Calculated properties

formula & system & method & remark & result \\
\hline
gaseous Mo(dmae)2 & name: bis(2-dimethylaminoethoxo)molybdenum & r2SCAN-D4//ωB97X-D3(BJ) & not checked against measurements; a ground state's spin is unsure & vertical IE 5.17 eV; adiabatic IP 4.59 eV \\
β-Si3N4 (0001) surface without adsorbates & Si atom (bonded to 4 Cl, and to N of the surface) of intact adsorbed SiCl4, surface coverage 0.67 nm⁻² & HSE06 ΔSCF on r2SCAN+rVV10 geometries & not checked against measurements; the surface is metastable, as it has a lower form; at best metastable, as a reacted form is lower; less sure, as electrons probably drifted into a level that the hole pulls down & Si 2p3/2 core-level shift with respect to Si bound to 4 Cl atoms in gaseous SiCl4 -0.13 eV \\
acetylacetonate adlayer on the Co/Si-terminated CoSi2(110) slab & 1.21 nm² cell, acac: acetylacetonate & rev-vdW-DF2 & - & work function at a coverage of 3.3 per nm² 3.06 eV; Δq_Bader per adsorbate (mean, negative for electron gain) at 3.3 nm⁻² -1.91 e; work function at a coverage of 4.9 per nm² 3.88 eV; Δq_Bader per adsorbate (mean, negative for electron gain) at 4.9 nm⁻² -0.83 e \\
CH2CH* fragmentation step giving CH2* + CH* on a NiAl(110) slab with an Al/Ni mixed termination & - & optB88-vdW//rev-vdW-DF2 & not checked against measurements & ΔE_rxn (species adsorbed separately) 0.54 eV \\
amorphous In-Ga-Zn oxide (In:Ga:Zn = 2:1:1) & O atom (bonded to 3 In and 1 Zn; 3.80 Å from the defect) at interstitial H (charge -1; as H on metal; nearest metals Zn at 1.7 Å, In at 2.0 Å, Ga at 2.7 Å, In at 3.2 Å and In at 3.3 Å) & HSE06 on r2SCAN geometries & such values missed their lab check; a learned potential made the glass; usually not the lowest form at this charge & ¹⁷O quadrupolar coupling constant C_Q -2.50 MHz \\
ferroelectric orthorhombic HfO2 & Hf vacancy defect, charge -3, spin 1/2, about C1 symmetry, nucleus: Hf with 7 O at 2.00 to 2.31 Å, 4.15 Å from the atom with the most spin & DFT-HSE06 & this charge is never the stable one; the electron may be partly the host's own & net spin within the atom's Voronoi cell 0.007 electrons; net p-electron spin within the atom's projector augmented-wave sphere 0.002 electrons; d contribution to the site's PAW-sphere spin magnetisation 0.004 electrons \\
clean germanium (100) surface with p(2×2) ordering of buckled dimers & PCl3 adsorbed, 1.28 nm² periodic slab model & r2SCAN+rVV10 & - & E_ads of the molecule (negative = bound) -0.95 eV \\
amorphous 1:2:1 indium-gallium-zinc oxide & O atom (bonded to 1 In and 2 Ga; 3.03 Å from the defect) at an O vacancy holding one H (charge +1; as H on metal; the missing O was bonded to 1 In and 2 Ga; nearest metals Ga at 1.8 Å, In at 1.9 Å, Ga at 2.2 Å, Ga at 3.6 Å and Ga at 3.7 Å) & LAK on r2SCAN geometries & such values missed their lab check; a learned potential made the glass; includes a lasting rearrangement of the glass & ¹⁷O quadrupolar coupling constant C_Q 4.75 MHz \\